At the PET-OMAD-S+D3(BJ) (machine-learned potential) level, hexagonal InTe (P6₃/mmc) (-3.6% biaxial strain in the (0001) plane) (remark: without LO-TO splitting) shows a highest Γ-point phonon frequency of 220 cm⁻¹.
At the DFT-PBE level, Li2Ag (P6/mmm) (on the lattice of Li2Pt) shows a calculated band gap Eg of 0.00 eV.